First-principles data

1. a parallel bilayer of InSe midway between AbbA BccB and AbbA CaaC stacking, sites lettered from the bottom, anions in capitals: r²SCAN+rVV10 (remark: not checked against measurements) energy difference ΔE from the AbbA BccB stacking order 18.84 meV per unit cell, van der Waals gap (distance between facing atomic planes) 3.265 Å
2. a bilayer of GaSe-type In2SSe (S-In-In-Se from the bottom) on InSe in AbbA AbbA stacking, sites lettered from the bottom, anions in capitals, strained to a common lattice: rev-vdW-DF2 (remark: not checked against measurements; sensitive to the choice of valence shells) energy difference ΔE from the AbbA BccB stacking order 91.95 meV per unit cell, van der Waals gap (distance between facing atomic planes) 3.738 Å